Computed values

With mTASK, we obtain for Br₆K₂LiSc [#87] a calculated electronic band gap of 4.62 eV.

With SCAN+rVV10, we obtain for S (sulfur) [#166] a DOS within ~0.2 eV of EF of 1.021 states/eV per atom and a mean carrier speed at the Fermi energy of 3.624 10⁵ m/s.

Calculations on Ir₇Ni [#225] ([110] axis strained uniaxially by +1.5%) with DFT-r2SCAN yield a DOS within ~0.2 eV of EF of 0.816 states/eV per atom, a spin polarisation of the electronic states near the Fermi level of -9.61 % and a largest local spin magnetic moment μ_spin of 1.099 μ_B.

With DFT-r2SCAN, we obtain for Al₃O₇V [#160] a hole conductivity effective mass (directional harmonic mean) of 2.046 mₑ.

Calculations on Cu₇Hg₃ [#12] ([001] axis strained uniaxially by +1.5%) with DFT-r2SCAN yield a calculated electronic band gap of 0.00 eV.

With DFT (LDA), we obtain for C₂H₃P [#36] an average volume per atom of 11.1 Å³ per atom.

Calculations on AlGaPSb [#115] with DFT-PBEsol yield an electron effective mass of 0.09 mₑ.

Calculations on O₄Rb₃Re [#44] ([001] axis strained uniaxially by -1.2%) with DFT-PBEsol yield an a-axis length of 6.396 Å, a lattice parameter b of 9.139 Å, a cell parameter along the c axis of 5.908 Å, a density ρ of 4.872 g/cm3, an average nearest-neighbor distance of 2.150 Å and a d_min(Re–first shell) of 1.797 Å.